Calculated properties

We ran DFT (r2SCAN) on La2Mo3O12 (space group No. 15) and found that its nearest-neighbour Mo–O distance is 1.74 angstrom and its nearest-neighbour La–O distance is 2.46 angstrom.
We ran DFT (r2SCAN) on SmMn4Al8 (space group I4/mmm) and found that its minimum Mn–Mn interatomic distance is 2.55 angstrom, its nearest-neighbour Mn–Al distance is 2.59 angstrom and its nearest-neighbour Sm–Al distance is 3.07 angstrom.
When Ra2CuMn(P2O7)2 (space group No. 1) is calculated with r²SCAN+U, the nearest-neighbour P–O distance is 1.49 angstrom, the nearest-neighbour Cu–O distance is 1.95 angstrom, the nearest-neighbour Mn–O distance is 2.06 angstrom and the nearest-neighbour Ra–O distance is 2.80 angstrom.
We ran DFT (r2SCAN) on Sr3Ni2Ga9 (space group No. 71) and found that its nearest-neighbour Ni–Ga distance is 2.42 angstrom, its minimum Ga–Ga interatomic distance is 2.61 angstrom and its nearest-neighbour Sr–Ga distance is 3.17 angstrom.
When C6H14Mn2N2O10P2 (space group No. 14) is calculated with r²SCAN+rVV10, the nearest-neighbour N–H distance is 1.04 angstrom, the nearest-neighbour H–C distance is 1.09 angstrom, the nearest-neighbour C–O distance is 1.25 angstrom, the nearest-neighbour H–P distance is 1.41 angstrom, the nearest-neighbour P–O distance is 1.51 angstrom and the nearest-neighbour Mn–O distance is 2.07 angstrom.
We ran DFT (r2SCAN) on PdTeO4 (space group No. 15) and found that its nearest-neighbour Te–O distance is 1.87 angstrom and its nearest-neighbour Pd–O distance is 1.99 angstrom.
We ran r²SCAN+rVV10 on Y2InAs (space group No. 63) and found that its nearest-neighbour Y–As distance is 2.78 angstrom and its minimum In–In interatomic distance is 2.89 angstrom.
When Sr2Au3In (space group No. 69) is calculated with DFT (r2SCAN), the nearest-neighbour Au–In distance is 2.73 angstrom and the nearest-neighbour Sr–Au distance is 3.37 angstrom.
When RhZr2Te4 (space group No. 12) is calculated with r²SCAN+rVV10, the nearest-neighbour Rh–Te distance is 2.72 angstrom and the nearest-neighbour Zr–Te distance is 2.88 angstrom.
When Ba2SrCaRh (space group No. 123) is calculated with DFT (r2SCAN), the nearest-neighbour Ca–Rh distance is 2.92 angstrom, the nearest-neighbour Ba–Rh distance is 3.06 angstrom and the nearest-neighbour Ba–Sr distance is 4.23 angstrom.
When Ni2SbSe2 (space group No. 194) is calculated with r²SCAN+rVV10, the nearest-neighbour Ni–Se distance is 2.40 angstrom and the nearest-neighbour Ni–Sb distance is 2.55 angstrom.
When PrMn4Al8 (space group I4/mmm) is calculated with DFT (r2SCAN), the minimum Mn–Mn interatomic distance is 2.56 angstrom, the nearest-neighbour Mn–Al distance is 2.60 angstrom and the nearest-neighbour Pr–Al distance is 3.10 angstrom.